{"compound": "AlN:Ca,Zr (8.33 and 8.33 cat%, respectively), layered hexagonal structure with the layers fixed flat", "system": "pinned to the wurtzite polymorph's (0001) surface mesh, biaxial in-plane strain of +2%, cation disorder from a single Al40Ca4Zr4N48 SQS", "method": "r2SCAN+rVV10", "effective CN of Al": 3.8, "mean bond length of aluminum atoms [angstrom]": 1.887, "effective CN of Ca": 4.7, "mean bond length of calcium atoms [angstrom]": 2.192, "effective CN of Zr": 4.5, "mean bond length of zirconium atoms [angstrom]": 2.071}